When Ca3Al2O6 (Pa-3) at ambient pressure is measured, the static permittivity is 14.5 (ceramic, microwave frequency, sintered at 1425 C).
Task: estimate the r2SCAN result for tricalcium aluminate (I4/mmm, No. 139) (at 6 GPa).
Answer: static dielectric constant 13.6

Task: estimate the PBEsol result for Sb2SO6 (C2/c, No. 15) (-0.75% biaxial strain in the (010) plane).
Answer: static dielectric constant 20.5

Task: estimate the PBEsol result for AuAgCa2O4 (C2/m, No. 12) (remark: doubtful).
Answer: static dielectric constant 17.7

Task: estimate the PBEsol result for Al3P2As (P-4m2, No. 115) (remark: doubtful).
Answer: static dielectric constant 10.9